DFT results

Q: What does rVV10 give for Zr2Br5Cl [No. 38]?
A: The density of states within about 0.2 eV of the Fermi level is 0.461 states/eV per atom, the shear modulus (Hill average) is 9.08 GPa, the Young's modulus (Hill average) is 22.48 GPa and the Poisson's ratio (Hill average) is 0.238.

Q: What does r2SCAN+D3(BJ) give for C14H4S12 [No. 2]?
A: The formation energy is 0.23 eV/atom.